## TaNbC2 (tantalum niobium carbide) (space group #166), (11-20) slab, 6.3 Å thick layer
WC results
density of electronic states g(E) within roughly 0.2 eV on either side of the Fermi level: 0.416 states/eV per atom

## SnGe (space group Pmma), (001) surface, 18.5 Å film, hydrogen-capped
DFT (LDA) results
remark: doubtful
density of electronic states g(E) within roughly 0.2 eV on either side of the Fermi level: 0.040 states/eV per atom

## Ni2Ag3, (100) film, about 8 Å thick, with Au for the outermost Ag
DFT-PBE results
remark: doubtful
density of electronic states g(E) within roughly 0.2 eV on either side of the Fermi level: 0.925 states/eV per atom
spin polarization near E_F: -42.16 %

## NbSSe (space group #164), nanosheet, layer count 1
DFT (LDA) results
density of electronic states g(E) within roughly 0.2 eV on either side of the Fermi level: 0.911 states/eV per atom